DFT results

## low-density a-InGaZnO4 model with ρ = 5.53 g·cm⁻³, Ga atom (bonded to 4 O; 3.27 Å from the defect) at an O vacancy holding two H (charge 0; as two H on metals; the missing O was bonded to 2 In and 1 Zn; nearest metals In at 2.0 Å, Zn at 2.1 Å, In at 2.1 Å, Zn at 3.6 Å and Zn at 3.6 Å)
DFT (r2SCAN) results
remark: not checked against measurements; a learned potential made the glass; with the core hole its sign may differ
initial-state Ga 1s core-level binding energy shift relative to the Ga average in the defect-free film: -0.02 eV
initial-state gallium 1s core-electron binding energy minus that of the same atom without the defect: -0.24 eV

## Al5Mo (space group R-3c), Mo on Al's site paired with interstitial Al, energetically most favorable configuration among those sampled
r²SCAN + dilute-defect thermodynamics with r²SCAN vibrations results
remark: not checked against measurements
lg c_d at thermal equilibrium, 400 °C, stoichiometric material, c_d per lattice site: -43.6
log10 of the equilibrium defect concentration per lattice site at 400 °C with 0.2 at.% excess Al: -47.4
log10 of the equilibrium defect concentration per lattice site at 400 °C with 0.2 at.% excess Mo: -32.4